According to DFT-PBEsol, platinum substituting for nickel (PtNi) in Zr-Fe-Ni compound ZrFeNi4 (space group F-43m) (1/16 substitution) has a substitution energy E_sub of -0.45 eV.
At the hybrid DFT (HSE06) level, a (110) slab of Sc-Rh-Ag compound Sc3Rh2Ag (space group P4/mmm) (film 9.0 angstroms in thickness) (remark: doubtful: it includes the strain energy of another functional's geometry) shows an E_surf of 1.44 J/m^2.
At the DFT (r2SCAN) level, the (100) surface of ZrNi2Si2 (space group I4/mmm) (7.5 Å film) shows a nearest-neighbor distance averaged over all atoms of 2.339 Å, a height difference between the highest and lowest nuclei in the film of 6.009 Å and a smallest interatomic separation of 2.216 Å.
At the DFT-PBEsol level, the neutral palladium self-interstitial (Pd_{i}) in Co3Pd2CuSe8 (cobalt palladium copper selenide) (space group R3m) (supercell size: 28 atoms) shows a N(E) within ~0.4 eV of EF of 0.474 states/eV per atom.
At the PET-OMAD-S (machine-learned potential) level, ordered Pb2SnMgTe3.5S0.5 (space group P1) shows a heat of formation of -0.48 eV per atom.
According to PET-OMat-S (machine-learned potential), a (110) slab of ordered CoGa0.2Al0.8 (space group P4/mmm) (film 8.0 angstroms in thickness) has an E_surf of 1.93 J/m^2.
At the DFT-PBEsol level, GaAlS3 (gallium aluminum sulfide) (space group Pnma) shows an average volume per atom of 20.5 Å³/atom.
At the r2SCAN+D3(BJ) level, a neutral tin monovacancy (VSn) (site 2 of 3) in HfS4Se4Sn3 (space group P3m1) (supercell size: 36 atoms) shows an average outward displacement of the defect's nearest neighbors of -0.194 Å and a maximum displacement of a host atom from its unrelaxed position of 1.644 Å.
According to MVS, the (100) surface of Ti5Te (space group Cmmm) (8.1 Å film) has a N(E) within ~0.2 eV of EF of 1.209 states/eV per atom.
At the DFT (r2SCAN) level, a (110) slab of Sr-Ca compound Sr4Ca3 (space group I4/mmm) (film 9.7 angstroms in thickness) shows a nearest-neighbor distance averaged over all atoms of 3.849 Å, a height difference between the highest and lowest nuclei in the film of 6.548 Å and a smallest interatomic separation of 3.735 Å.
According to vdW-DF, a neutral cadmium monovacancy (VCd) (site 1 of 3) in Cd3Hg3SeTe5 (space group Pmm2) (24-atom supercell, referenced to the pure elements) (remark: doubtful: it includes the strain energy of another functional's geometry) has a ΔEf of 1.32 eV.
At the hybrid DFT (HSE06) level, a (100) slab of InAlO3 (indium aluminum oxide) (space group Pnma) (film 7.9 angstroms in thickness) shows a conduction band minimum below the vacuum level of 4.40 eV.
According to DFT-PBEsol, Ca2Ge3O8 (space group C2/m) (remark: without LO-TO splitting) has a highest Γ-point phonon frequency of 683 cm^-1.
At the hybrid DFT (HSE06) level, a (110) slab of HoVO4 (holmium vanadium oxide) (space group I41/amd) (film 5.0 angstroms in thickness) shows an IP of 8.64 eV.
At the v2-sregTM level, a (110) slab of MnP-type TeZr (film 5.0 angstroms in thickness) shows a work function of 4.01 eV.
According to SevenNet-0 (machine-learned potential), Mo6CoRh (space group Pm-3) has a heat of formation of -0.08 eV per atom.
At the DFT (r2SCAN) level, AgS2SeTa (space group Cmcm) shows a formation energy referenced to the Cmcm phases of AgTaS3 and AgTaSe3 of 17.63 meV atom⁻¹.
At the hybrid DFT (HSE06) level, a neutral S vacancy (site 3 of 6) in a sheet of TaSn3S6Se2 (36-atom cell) shows a N(E) within ~0.4 eV of EF of 0.132 states/eV per atom.
At the hybrid DFT (HSE06) level, nitrogen substituting for carbon (NC) (site 4 of 6) in ordered SnSi2.5Ge0.5C3 (space group R3m) (1/18 substitution) shows a N(E) within ~0.4 eV of EF of 0.105 states/eV per atom.
According to hybrid DFT (HSE06), zirconium substituting for chromium (ZrCr) in C15 Cr2Ti (1/16 substitution) has a N(E) within ~0.4 eV of EF of 0.494 states/eV per atom.
At the DFT (r2SCAN) level, a neutral Se vacancy (site 1 of 4) in a sheet of Pt3Se4Te2 (27-atom cell) shows a theoretical energy separation between the highest filled and lowest empty states of 0.063 eV.
According to hybrid DFT (HSE06), a neutral lanthanum-on-magnesium antisite (LaMg) in Mg-La-Ga-Al compound MgLaGa2Al (space group I-4m2) (25-atom supercell, referenced to the pure elements) (remark: doubtful: it includes the strain energy of another functional's geometry) has a ΔEf of 1.55 eV.
According to hybrid DFT (HSE06), Hf2Nb2TaTi3C8 (space group P1) has a theoretical band gap of 0.00 eV.
According to hybrid DFT (HSE06), the (100) surface of SrAg2Al2 (space group I4/mmm) (6.5 Å film) (remark: doubtful: it includes the strain energy of another functional's geometry) has an E_surf of 0.84 J/m^2.